Calculated properties

Within r2SCAN+rVV10, CaN2 (space group Pa-3) is found to have a largest site-resolved magnetic moment of 0.35 Bohr magnetons, a saturation magnetization of 0.00 T and an energy of the lowest non-ferromagnetic order relative to the ferromagnetic state of -30.3 meV per magnetic atom.
Tl2Hg3S4 (space group R3m) was studied in DFT-PBEsol, where its formation energy equals -0.2 eV/atom.
Na15Li2Te2 (space group I4/mmm) (ISPIN = 1) was studied in DFT-PBE, where its volume per atom equals 34 A^3/atom.
Within DFT-HSE06, GaSeI (space group Pca21) is found to have a theoretical minimum direct energy gap of 2.97 eV.
Mn4TaS8 (space group Cm) was studied in DFT-r2SCAN, where its density equals 4.09 g/cm^3, its energy relative to competing phases equals 63 meV/atom and its cohesive energy (E_coh) equals 4.35 eV/atom.
Within r2SCAN+rVV10, Cs2LiBiF6 (space group Fm-3m) (ISPIN = 1) is found to have a formation energy of -2.9 eV/atom.
TiMo2N3 (space group P-3m1) was studied in DFT-PBE, where its volume per atom equals 10 A^3/atom.
NaCuNiF6 (space group R-3) was studied in r2SCAN+rVV10, where its volume per atom equals 12 A^3/atom.
Within r2SCAN+rVV10 with independent particles and HSE06's gap, at long wavelengths, Ra3Cd2O3S2 (space group R3m) (gap: HSE06, wavelength: 589, thickness: 500) is found to have a zero-frequency IPA refractive index n(0) of 2.11 and a Δn(ω→0) in the IPA of 0.112.
MnPtGe2O6 (space group Cmmm) was studied in DFT-r2SCAN, where its density equals 7.80 g/cm^3, its energy relative to competing phases equals 185 meV/atom, its cohesive energy (E_coh) equals 4.88 eV/atom and its Fermi-level density of states equals 0.06 per eV per atom.
Within DFT-r2SCAN, Cs2SnI2Br4 (space group Imm2) is found to have an electronic part of the relative permittivity at the r²SCAN level of 3.76.
ScNiPt6 (space group Fm-3m) was studied in DFT-r2SCAN, where its density equals 17.55 g/cm^3, its cohesive energy (E_coh) equals 5.89 eV/atom and its Fermi-level density of states equals 1.20 per eV per atom.
Within DFT-r2SCAN, BaAg2SiO4 (space group I222) is found to have a theoretical band gap of 1.1 eV.
PdCrCl6 (space group C2) was studied in r2SCAN+U, where its density equals 3.19 g/cm^3.
Within DFT-PBE, KBCl4 (space group Ama2) is found to have a total magnetic moment per atom of 0.0 μB/atom.
Rb2S (space group P42/mnm) was studied in r2SCAN+rVV10, where its density equals 2.43 g/cm^3 and its cohesive energy (E_coh) equals 2.67 eV/atom. Experiment gives Rb2S (Fm-3m) a density of 2.91 g/cm³ (293 K). Experiment gives Rb2S (antifluorite, Fm-3m) a cohesive energy of 189 kcal/mol, or 2.732 eV per atom.